We ran MACE-MPA-0 (machine-learned potential) on BaPbTa2O6 (P4/mmm) and found that its E_f is -2.62 eV atom⁻¹.

When Cr8Os (I4/mmm) is calculated with GAM (remark: doubtful: it includes the strain energy of another functional's geometry), the E_f is 0.20 eV atom⁻¹.

When V4AlGa (Cmmm) is calculated with PET-OMat-S (machine-learned potential), the E_f is -0.19 eV atom⁻¹.

When ScPd6Pb2 (P-62m) is calculated with DFT-r2SCAN, the E_f is -0.46 eV atom⁻¹.

When TaRhCoZn (F-43m) is calculated with PET-OMat-S (machine-learned potential), the E_f is -0.36 eV atom⁻¹.

We ran DFT (LDA) on Cd3HgZnS5 (R3m) (remark: doubtful: it includes the strain energy of another functional's geometry) and found that its E_f is -0.69 eV atom⁻¹.

When TiRh3B (Pm-3m) is calculated with DFT-PBEsol, the E_f is -0.53 eV atom⁻¹.

We ran DFT-PBEsol on KAsSeTe (R3m) and found that its E_f is -0.48 eV atom⁻¹.